Calculated properties

DFT-PBE run on O4SiZn2 phase II finished: D_calc = 4.50 g/cc, energy relative to competing phases = 26 meV per atom, cohesive energy (E_coh) = 4.76 eV per atom [experiment: O4SiZn2 (willemite, R-3): density = 4 g/cm³ (specific gravity)]
DFT (r2SCAN) run on CeCo2Si2 (cerium cobalt silicide) (I4/mmm), nonmagnetic calculation finished: D_calc = 6.98 g/cc, cohesive energy (E_coh) = 5.23 eV per atom, density of states at the Fermi level = 0.96 per eV per atom
DFT (r2SCAN) run on PdCuAuZn2 (P4/nmm), no spin finished: D_calc = 11.73 g/cc, cohesive energy (E_coh) = 3.18 eV per atom, density of states at the Fermi level = 0.27 per eV per atom
DFT (r2SCAN) run on intermetallic La3Pt2Sn3 (Cmcm) finished: D_calc = 9.19 g/cc, energy relative to competing phases = 13 meV per atom, cohesive energy (E_coh) = 5.20 eV per atom, density of states at the Fermi level = 0.33 per eV per atom
DFT-PBEsol run on KMnO2 (Pmn21) finished: D_calc = 4.02 g/cc
DFT (r2SCAN) run on Gd2Sb (I4/mmm) finished: D_calc = 8.26 g/cc, energy relative to competing phases = -30 meV per atom, cohesive energy (E_coh) = 4.53 eV per atom, density of states at the Fermi level = 0.47 per eV per atom
DFT (r2SCAN) run on NbO6RbSrTi (Pmn2_1) finished: D_calc = 5.31 g/cc, energy relative to competing phases = 19 meV per atom, cohesive energy (E_coh) = 6.14 eV per atom
optB86b-vdW run on Lu3Se5TeY (Cm) finished: D_calc = 7.42 g/cc, energy relative to competing phases = 33 meV per atom
DFT (r2SCAN) run on BiF3O2Th (P2_1/m) finished: D_calc = 7.82 g/cc, energy relative to competing phases = 49 meV per atom, cohesive energy (E_coh) = 5.63 eV per atom
DFT (r2SCAN) run on Y2CuO4 (yttrium copper oxide) (I4/mmm) finished: D_calc = 5.90 g/cc, energy relative to competing phases = 28 meV per atom, cohesive energy (E_coh) = 6.31 eV per atom
r2SCAN+U run on Ac2NiMnO6 (I4/m) finished: D_calc = 9.07 g/cc, energy relative to competing phases = -48 meV per atom
DFT (r2SCAN) run on IrBe (Pm-3m) finished: D_calc = 15.48 g/cc, cohesive energy (E_coh) = 6.04 eV per atom, density of states at the Fermi level = 0.57 per eV per atom
DFT (r2SCAN) run on LuZrSn4 (I41md) finished: D_calc = 8.54 g/cc, energy relative to competing phases = 7 meV per atom, cohesive energy (E_coh) = 4.31 eV per atom, density of states at the Fermi level = 0.33 per eV per atom
r2SCAN+rVV10 run on Cl3ORe (P4_2/mnm) finished: D_calc = 4.82 g/cc, energy relative to competing phases = -22 meV per atom, cohesive energy (E_coh) = 4.10 eV per atom
DFT (r2SCAN) run on Ni3PtB (nickel platinum boride) (Pm-3m) finished: D_calc = 11.53 g/cc, cohesive energy (E_coh) = 5.12 eV per atom, density of states at the Fermi level = 0.84 per eV per atom
r2SCAN+U run on K2NiPdF6 (potassium nickel palladium fluoride) (P4/m) finished: D_calc = 4.20 g/cc, energy relative to competing phases = 12 meV per atom
DFT-PBE run on BF4Na (I-4) finished: D_calc = 1.36 g/cc, energy relative to competing phases = 26 meV per atom, cohesive energy (E_coh) = 4.92 eV per atom [experiment: BF4Na (orthorhombic, Cmcm): density = 2.47 g/cm³]
r2SCAN+rVV10 run on Ag3CuF6 (P-1) finished: D_calc = 6.41 g/cc, energy relative to competing phases = -12 meV per atom, cohesive energy (E_coh) = 3.35 eV per atom
DFT (r2SCAN) run on intermetallic CeCoGa (Pnma) finished: D_calc = 8.30 g/cc, energy relative to competing phases = 94 meV per atom, cohesive energy (E_coh) = 4.27 eV per atom, density of states at the Fermi level = 0.57 per eV per atom
DFT (r2SCAN) run on KTaF6 (potassium tantalum fluoride) (P6_3/mmc) finished: D_calc = 2.96 g/cc, cohesive energy (E_coh) = 5.26 eV per atom
DFT (r2SCAN) run on O6SrTeW (P-42_1m) finished: D_calc = 5.94 g/cc, energy relative to competing phases = 115 meV per atom, cohesive energy (E_coh) = 5.39 eV per atom
DFT (r2SCAN) run on intermetallic Ni2Cu3Al6 (Immm) finished: D_calc = 5.39 g/cc, cohesive energy (E_coh) = 4.25 eV per atom, density of states at the Fermi level = 0.233 per eV per atom
DFT (r2SCAN) run on intermetallic Nb6RhIr (Pm-3) finished: D_calc = 10.37 g/cc, energy relative to competing phases = 0 meV per atom, cohesive energy (E_coh) = 6.80 eV per atom, density of states at the Fermi level = 0.55 per eV per atom
r2SCAN+rVV10 run on AgCl6Cs2In double perovskite (Fm-3m) finished: D_calc = 4.11 g/cc, energy relative to competing phases = -20 meV per atom, cohesive energy (E_coh) = 3.28 eV per atom
optB86b-vdW run on HgSe (Cmcm) finished: D_calc = 7.91 g/cc, energy relative to competing phases = 62 meV per atom [experiment: HgSe (tiemannite, F-43m): density = 8.26 g/cm³ (given as specific gravity of mineral)]
DFT (r2SCAN) run on ReOs3B2 (rhenium osmium boride) (P3m1) finished: D_calc = 18.49 g/cc, energy relative to competing phases = 38 meV per atom, cohesive energy (E_coh) = 7.58 eV per atom, density of states at the Fermi level = 0.35 per eV per atom
DFT (r2SCAN) run on LiFe2F6 (C2) finished: D_calc = 3.86 g/cc, energy relative to competing phases = 30 meV per atom, cohesive energy (E_coh) = 4.48 eV per atom, density of states at the Fermi level = 0.16 per eV per atom
DFT (r2SCAN) run on VMnH4 (vanadium manganese hydride) (P4/mmm) finished: D_calc = 4.52 g/cc, energy relative to competing phases = -7 meV per atom, cohesive energy (E_coh) = 3.04 eV per atom, density of states at the Fermi level = 0.19 per eV per atom
r2SCAN+rVV10 run on Cl2H6N2Ni (Imm2) finished: D_calc = 2.08 g/cc, energy relative to competing phases = 48 meV per atom, cohesive energy (E_coh) = 3.46 eV per atom
DFT (LDA) run on intermetallic Th7Hg3 (P6_3mc) finished: D_calc = 12.78 g/cc, density of states at the Fermi level = 1.21 per eV per atom
DFT (r2SCAN) run on intermetallic HfMnIr2 (P4/mmm) finished: D_calc = 16.45 g/cc, energy relative to competing phases = -75 meV per atom, cohesive energy (E_coh) = 6.80 eV per atom, density of states at the Fermi level = 0.29 per eV per atom
DFT (r2SCAN) run on Mg2NbN3 (magnesium niobium nitride) (Cmc2_1) finished: D_calc = 3.86 g/cc, energy relative to competing phases = 44 meV per atom, cohesive energy (E_coh) = 5.23 eV per atom